DFT results

TPSS predicts that MgSc2Cd (space group Fm-3m, no. 225) has a N(E) within ~0.2 eV of E_F of 1.084 states/eV per atom and a Fermi-surface average of v_F of 2.377 10⁵ m/s. DFT-PBEsol predicts that CoPt8 (space group I4/mmm, no. 139) (remark: doubtful: two programs disagree under PBEsol) has a N(E) within ~0.2 eV of E_F of 1.370 states/eV per atom. PBEsol+SOC gives HfVCS (space group P-6m2, no. 187) (on the lattice of HfNbCS) a N(E) within ~0.2 eV of E_F of 0.542 states/eV per atom. DFT-r2SCAN predicts that ZrMoZn4 (space group F-43m, no. 216) has a N(E) within ~0.2 eV of E_F of 0.407 states/eV per atom. rVV10 predicts that GeSnS3Te (space group P3m1, no. 156) (-1% biaxial strain in the (0001) plane) has a N(E) within ~0.2 eV of E_F of 0.542 states/eV per atom, an energy relative to the unstrained structure of 0.906 meV per atom and a direction-averaged in-plane stress σ_ip (positive for tension) of -0.499 GPa. r2SCAN+SOC predicts that TaPd2Ni (space group P4/mmm, no. 123) has a N(E) within ~0.2 eV of E_F of 1.178 states/eV per atom, a maximum site-projected spin moment of 0.299 μB and a magnitude of the largest atomic orbital magnetic moment of 0.085 μB. WC gives NiAs-type PtSn (+1.6% biaxial strain in the (11-20) plane) a N(E) within ~0.2 eV of E_F of 0.395 states/eV per atom, a Fermi-surface average of v_F of 9.127 10⁵ m/s, an energy relative to the unstrained structure of 4.978 meV per atom and a direction-averaged in-plane stress σ_ip (positive for tension) of 2.473 GPa. DFT-HSE06 gives In4NAs2Bi (space group R3m, no. 160) a N(E) within ~0.2 eV of E_F of 0.102 states/eV per atom.